Calculated properties

Q: What does MVS give for a neutral Se vacancy in YInSe3 in R3c (30-atom cell)?
A: The computed largest energy gap near the Fermi level is 1.594 eV and the computed E_LUMO − E_HOMO is 1.594 eV.

Task: estimate the LDA result for CsRbMn2Br6 in P-6m2 (remark: not the ground state).
Answer: largest atomic spin magnetic moment 4.250 μB

Task: estimate the HSE result for a (110) film of Zr3RhN (about 9 Å thick (on the ordered crystal's own axes)).
Answer: computed energy band gap 0.00 eV

Q: What does r2SCAN+rVV10 give for a (0001)-oriented Ni3Cu2Al surface in P-3m1 (12.3 Å slab)?
A: The electronic DOS in a window of about ±0.2 eV centered on the Fermi energy is 0.870 states/eV per atom.

Q: What does SOGGA give for neutral antisite zinc on the zirconium sublattice (ZnZr) in Zr3PtNi2Zn3 in P31m (pure-element reservoirs, 27-atom supercell) (remark: doubtful: it includes the strain energy of another functional's geometry)?
A: The E_form is 1.70 eV.

Task: estimate the MACE-MPA-0 (machine-learned potential) result for iridium substituting for molybdenum (IrMo) in Mo2Ga2C in P6_3/mmc (substitution level 1/16).
Answer: substitutional energy 0.87 eV

Q: What does GGA-PBEsol give for a (1 1 0)-oriented rock-salt neptunium monosulfide surface (9.6 Å slab)?
A: The vacuum work function is 2.79 eV.

Q: What does r²SCAN give for the (010) surface of Zr2FeSi2 in C2/m (7.7 Å film)?
A: The electronic DOS in a window of about ±0.2 eV centered on the Fermi energy is 0.596 states/eV per atom, the spin polarisation near the Fermi level is -18.07 % and the largest atomic spin magnetic moment is 2.597 μB.

Task: estimate the HSE06+D3 result for a sheet of SrCaI4 in P2/m (1 layer) (remark: doubtful).
Answer: CBM effective mass 0.55 m_e

Task: estimate the r²SCAN result for gallium substituting for copper (GaCu) in Pt7Cu in Fm-3m (substitution level 1/4) (remark: doubtful).
Answer: substitutional energy -1.27 eV

Q: What does r²SCAN give for a (1 1 0)-oriented Ni4Si surface in I4/m (7.7 Å slab)?
A: The specific surface energy is 2.66 J/m2.

Q: What does HSE give for CuZnAs in P6_3mc (remark: doubtful)?
A: The computed energy band gap is 0.21 eV.

Task: estimate the GGA-PBEsol result for a (110) film of MgYPt2 (≈7 Å thick, Mg → Cd substitution at the outermost Mg sites).
Answer: electronic DOS in a window of about ±0.2 eV centered on the Fermi energy 0.271 states/eV per atom

Task: estimate the HSE result for iron substituting for copper (FeCu) (4-fold site) in Sr3Cu9Al2 in C2/m (substitution level 1/18).
Answer: electronic DOS in a window of about ±0.4 eV centered on the Fermi energy 0.369 states/eV per atom, spin polarisation near the Fermi level -0.97 % and largest atomic spin magnetic moment 3.104 μB

Task: estimate the GGA-PBEsol result for Pt2In3 in P-3m1.
Answer: electronic DOS in a window of about ±0.4 eV centered on the Fermi energy 0.235 states/eV per atom

Q: What does TASK give for lutetium substituting for cadmium (LuCd) in rock-salt cadmium oxide (substitution level 1/16)?
A: The electronic DOS in a window of about ±0.4 eV centered on the Fermi energy is 0.037 states/eV per atom.

Q: What does r2SCAN+rVV10 give for RbFeO6I in P312?
A: The magnetization M is 0.22 μB per atom.

Q: What does vdW-DF2 give for a (1 0 0)-oriented SrSbO2Cl surface in Cmcm (11.3 Å slab)?
A: The computed energy band gap is 1.86 eV.

Q: What does PET-MAD-S 1.6 (machine-learned potential) give for a neutral gold vacancy (VAu) (site 1 of 2) in MgAu6Ag in P-6m2 (pure-element reservoirs, 24-atom supercell)?
A: The E_form is 0.61 eV.

Q: What does HSE give for scandium substituting for lanthanum (ScLa) in La2RhPt3Si4 in C222 (substitution level 1/6)?
A: The substitutional energy is 0.89 eV.

Q: What does GGA-PBEsol give for a (1 0 0)-oriented SrCuGaSi2 surface in I-4m2 (8.5 Å slab)?
A: The vacuum work function is 3.66 eV.

Task: estimate the HSE03 result for a (0001)-oriented RhCo3 surface in P6_3/mmc (4.1 Å slab) (remark: doubtful: the cells may be in different spin or electronic states, so their differences needn't come from the stated change).
Answer: vacuum work function 4.49 eV

Q: What does BEEF-vdW give for indium substituting for silicon (InSi) in gamma-yttrium disilicate in P2_1/c (substitution level 1/8) (remark: doubtful: it includes the strain energy of another functional's geometry)?
A: The substitutional energy is 7.26 eV.

Q: What does LDA give for a neutral Te-on-Pb antisite (site 2 of 4) in Pb7SeTe6 in I4/mmm (28-atom cell, from the pure elements) (remark: doubtful: it includes the strain energy of another functional's geometry)?
A: The E_form is 1.16 eV.